First-principles data

## [MoF3(OH)(H2O)2] (solvent: water), distorted octahedral, triplet
B3LYP-D4/C-PCM with no outer waters results
highest harmonic wavenumber: 3814 cm-1

## aqueous [Ta(C4H5NO4)(OH)3], distorted octahedral, singlet, ligand bound by 1 amine N and 2 carboxyl O; ligand, in any protonation state: L-aspartate
B3LYP-D4/C-PCM with no outer waters results
highest harmonic wavenumber: 3829 cm-1

## aqueous [Au(NH3)(OH)], linear, singlet
B3LYP-D4/C-PCM with no outer waters results
highest harmonic wavenumber: 3786 cm-1

## aqueous [CoF6]³⁻, octahedral, singlet
B3LYP-D4/C-PCM with no outer waters results
remark: a species may have a lower form
highest harmonic wavenumber: 486 cm-1

## [CuF(OH)(H2O)3] (solvent: water), square pyramidal, doublet
B3LYP-D4/C-PCM with no outer waters results
highest harmonic wavenumber: 3840 cm-1

## [MgF(OH)(H2O)4] (solvent: water), distorted octahedron, spin multiplicity 1
B3LYP-D4/C-PCM with no outer waters results
highest harmonic wavenumber: 3841 cm-1

## [Ta(H2P2O7)(OH)3(H2O)] (solvent: water), distorted octahedral, singlet, ligand bound by 2 phosphoryl O, protonated at phosphoryl O ×2; ligand, in any protonation state: pyrophosphate
B3LYP-D4/C-PCM with no outer waters results
highest harmonic wavenumber: 3814 cm-1

## [NbF7]²⁻(aq), capped trigonal prismatic, singlet
B3LYP-D4/C-PCM with no outer waters results
highest harmonic wavenumber: 596 cm-1